Q: What does HSE06 give for trigonal CaIn2Sn2 (space group P-3m1) (at the lattice parameters of CaIn2Ge2)?
A: The calculated band gap E_g is 0.0 eV.

Q: What does HSE06 give for tetragonal Tl2PtIBr5 (space group I4mm)?
A: The calculated band gap E_g is 1.6 eV.

Task: estimate the MS-B86bl result for cubic Mg3Ca (space group Fm-3m).
Answer: calculated band gap E_g 0.0 eV

Task: estimate the HSE06 result for monoclinic MgSn2 (space group C2/c) (at the lattice parameters of MgIn2).
Answer: calculated band gap E_g 0.0 eV

Task: estimate the DD-r2SCANH+SOC result for CsRb2MgBr5 (space group Immm).
Answer: calculated band gap E_g 6.8 eV

Q: What does r²SCAN give for tetragonal GaAl2Sb3 (space group I-4m2)?
A: The calculated band gap E_g is 1.1 eV.

Task: estimate the rev-vdW-DF2 result for K2InBiCl6 (space group R3) (+2.25% shear strain between [11-20] and [0001]).
Answer: calculated band gap E_g 2.4 eV

Task: estimate the HSE06 result for orthorhombic Mn2InB2 (space group Cmmm).
Answer: calculated band gap E_g 0.0 eV

Q: What does HSE06 give for orthorhombic In2TeS (space group Pmn21) (+2.4% [001] uniaxial strain) (remark: doubtful: the k-points may have missed a band edge, or a crossing of bands)?
A: The calculated band gap E_g is 1.0 eV.

Task: estimate the rVV10 result for beta-titanium tribromide (1 GPa).
Answer: calculated band gap E_g 0.0 eV

Q: What does HSEsol give for monoclinic K3In2I5 (space group C2/m) (at the lattice parameters of Tl3In2I5)?
A: The calculated band gap E_g is 3.0 eV.

Q: What does PBEsol give for orthorhombic Rb2PdCl3Br (space group Amm2)?
A: The calculated band gap E_g is 1.5 eV.